Simulation summary

## Li2Zr5S8 (space group C2/m)
r2SCAN results
lowest plasma energy Ep over electric-field directions: 3.02 eV
solar-weighted absorptance of a planar surface: 49 %
−ε′/ε″ (633 nm): 0.84
reflectance at 633 nm: 53 %
luminous transmittance in daylight (10 nm film): 76 %
polarised reflectance contrast ΔR at 633 nm: 21 points

## SrPb2Sn (space group P4/mmm), wavelength: 532, thickness: 10
PBEsol results
lowest plasma energy Ep over electric-field directions: 4.20 eV
reflectance at 532 nm: 80 %
−ε′/ε″ (532 nm): 1.73
CIELAB L*: 92
CIELAB red–green component: 1
b*: 2

## Zr6CoSb2 (space group P-62m), wavelength: 633, thickness: 10
r2SCAN results
lowest plasma energy Ep over electric-field directions: 1.82 eV
ratio of the second-largest to the largest principal plasma energy: 0.37
reflectance at 633 nm: 52 %
−ε′/ε″ (633 nm): 0.00
CIELAB L*: 77
CIELAB red–green component: -1

## WOBrF (space group Immm)
r2SCAN+rVV10 results
lowest plasma energy Ep over electric-field directions: 0.22 eV
solar-weighted absorptance of a planar surface: 58 %
−ε′/ε″ (633 nm): 1.25
reflectance at 633 nm: 58 %